First-principles data

According to r2SCAN on r2SCAN+rVV10 geometries, one Xe atom in vitreous GeSe2 (most favorable site in one cell, center to nearest glass atom 3.58 Å before insertion, shortest contact after insertion 3.75 Å for Xe–Se) (remark: not checked against measurements; a learned potential made the glass) has a solution energy (relative to the free gas, negative if bound) of 0.03 eV.

According to optB86b-vdW on r2SCAN geometries, a Hf-on-Al substitution in vanadium aluminum carbide (space group P63/mmc, hexagonal) (remark: not checked against measurements) has a heat of solution of hafnium (references: bulk Hf and bulk Al) of 0.92 eV.

At the r2SCAN+rVV10 level, one Cl2 molecule in normal-density amorphous SiO2 generated by bond switching (most favorable site in one cell, center to nearest glass atom 3.1 Å before insertion, shortest contact after insertion 3.15 Å for Cl–O) (remark: not checked against measurements; the glass is a bond-switching model) shows a solution energy (relative to the free gas, negative if bound) of -0.49 eV and a ΔZPE of dissolution of 0.02 eV.

According to PBEsol on r2SCAN geometries, a Mo-on-Ta substitution in Ta4N3 (space group I4/mmm, tetragonal) (rocksalt superstructure with ordered vacancies, minimum over the inequivalent sites) (remark: not checked against measurements) has a heat of solution of molybdenum (references: bulk Mo and bulk Ta) of 0.97 eV.

According to DD-PBE0 on r2SCAN geometries, an additional zinc atom in an amorphous SiBCN matrix containing 8% hydrogen (charge state q = 0, lowest-energy site per supercell, averaged over supercells) (remark: not checked against measurements; the glass is a bond-switching model; the guest binds to a flaw of the glass in some cells; the glass settled further in some cells) has an E_sol (ref. free Zn atom) of -2.17 eV.

At the PBEsol on r2SCAN geometries level, an Pt atom dissolved interstitially in amorphous Ru50Ta50 (seeded in the largest open-volume sites and relaxed, site-averaged) (remark: not checked against measurements; a learned potential made the glass) shows a formation energy in the Pt-rich limit (bulk Pt reference) of -0.49 eV and an E_sol(TS) of the lowest-barrier hop, ref. bulk Pt of 0.97 eV.

According to rev-vdW-DF2 on r2SCAN+rVV10 geometries, one Ne atom in vitreous Ta2O5 (most favorable site in one cell, center to nearest glass atom 2.82 Å before insertion, shortest contact after insertion 2.83 Å for Ne–O) (remark: not checked against measurements; a learned potential made the glass) has a solution energy (relative to the free gas, negative if bound) of -0.04 eV.

At the RPBE on r2SCAN geometries level, interstitial Al in TaN (space group P-62m) (remark: not checked against measurements; may not be converged with the cell's size) shows an Al defect formation energy (reference: elemental bulk Al) of 7.76 eV.

At the optB86b-vdW on r2SCAN geometries level, a Sb-on-Ru substitution in ruthenium aluminide (space group Pm-3m, cubic) (remark: not checked against measurements; may not be converged with the cell's size) shows a heat of solution of antimony (references: bulk Sb and bulk Ru) of 1.60 eV.

At the r2SCAN meta-GGA level, interstitial Cl in Ni3Si (space group Pm-3m) (most stable site, Cl next to 6 Ni, Cl taken from Cl2 gas) (remark: not checked against measurements; the small cell strains the interstitial, raising its energy) shows an E_sol (no ZPE) of 6.57 eV and a solution energy E_sol including zero-point energy of 6.62 eV.

According to DD-PBE0 on r2SCAN geometries, an Sr atom dissolved interstitially in amorphous La2O3 (in charge state +2, E_F = (E_VBM + E_CBM)/2, averaged over the most favourable site per cell) (remark: not checked against measurements; a learned potential made the glass; the glass settled further in some cells; this method may prefer other sites) has an E_sol (ref. free Sr atom) of -6.55 eV.

At the r2SCAN meta-GGA level, a vanadium-on-Si substitution in molybdenum disilicide (space group I4/mmm, tetragonal) (rich limits from the elemental reference phases or the onset of spontaneous vacancy formation, neglecting secondary compound phases) (remark: not checked against measurements; may not be converged with the cell's size) shows a heat of solution of bulk vanadium at the Mo-rich limit of 1.13 eV and a heat of solution of bulk vanadium at the Si-rich limit of 1.84 eV.

At the RPBE on r2SCAN geometries level, a Fe interstitial defect in palladium silicide (space group P-62m, hexagonal) (remark: not checked against measurements) shows a Fe defect formation energy (reference: elemental bulk Fe) of 0.78 eV.

According to r2SCAN meta-GGA, a Mo-on-Si substitution in niobium disilicide (space group P6222, hexagonal) (rich limits from the elemental reference phases or the onset of spontaneous vacancy formation, neglecting secondary compound phases) (remark: not checked against measurements) has a heat of solution of bulk molybdenum at the Nb-rich limit of 1.69 eV and a heat of solution of bulk molybdenum at the Si-rich limit of 2.49 eV.

According to HSE06 on r2SCAN geometries, an extra Ni atom in amorphous Y2Si2O7 (charge +1, Fermi level at mid-gap, mean over cells' lowest sites) (remark: not checked against measurements; a learned potential made the glass) has an E_sol (ref. free Ni atom) of -2.82 eV.

At the HSE06 on r2SCAN geometries level, an extra Nb atom in hydrogenated amorphous silicon nitride (SiN:H) with 20% H (charge +1, Fermi level at mid-gap, mean over cells' lowest sites) (remark: not checked against measurements; the glass is a bond-switching model) shows an E_sol (ref. free Nb atom) of -4.97 eV.

According to r2SCAN meta-GGA, a Si interstitial defect in hafnium (space group P63/mmc, hexagonal) (remark: not checked against measurements) has a Si defect formation energy (reference: elemental bulk Si) of 0.79 eV.

According to RPBE on rescaled r2SCAN geometries, B bound to the C vacancy in Ti2CN (space group I41/amd, tetragonal) (B coordination: 6 Ti, incl. E_f(V_C) vs. elemental C, B source: B2H6, H2 released) (remark: not checked against measurements) has an E_sol (no ZPE) of 1.02 eV and an impurity solution energy after r2SCAN zero-point correction of 0.71 eV.

At the r2SCAN meta-GGA level, Zr on Al's site in AuAl2 (space group Fm-3m) (rich limits set by the pure elements or spontaneous vacancies, ignoring other compounds) (remark: not checked against measurements) shows a heat of solution of bulk zirconium at the Au-rich limit of -0.11 eV and a heat of solution of bulk zirconium at the Al-rich limit of 0.61 eV.

According to optB86b-vdW on r2SCAN geometries, a Be-on-Si substitution in dinickel silicide (space group Pnma, orthorhombic) (rich limits from the elemental reference phases or the onset of spontaneous vacancy formation, neglecting secondary compound phases) (remark: not checked against measurements) has a heat of solution of bulk beryllium at the Ni-rich limit of -1.26 eV and a heat of solution of bulk beryllium at the Si-rich limit of 0.35 eV.

According to RPBE on rescaled r2SCAN geometries, Br bound to the Co vacancy in cobalt monosilicide (space group P213, cubic) (Br neighbouring 7 Si and 6 Co, vacancy creation included, Br from HBr precursor giving off H2, Co removed to its elemental phase) (remark: not checked against measurements) has an E_sol (no ZPE) of 8.26 eV and an impurity solution energy after r2SCAN zero-point correction of 8.26 eV.

According to RPBE on r2SCAN geometries, a Na interstitial defect in ruthenium monosilicide (space group Pm-3m, cubic) (remark: not checked against measurements; it pushes an atom of Si off its site) has a Na defect formation energy (reference: elemental bulk Na) of 7.19 eV.

At the r2SCAN meta-GGA level, an In atom dissolved interstitially in amorphous TaB2 (seeded in the largest open-volume sites and relaxed, site-averaged) (remark: not checked against measurements; a learned potential made the glass) shows a formation energy in the In-rich limit (bulk In reference) of 3.74 eV.

At the RPBE on r2SCAN geometries level, a Ni-on-Os substitution in OsAl (space group Pm-3m, cubic) (remark: not checked against measurements) shows a heat of solution of nickel (references: bulk Ni and bulk Os) of -0.57 eV.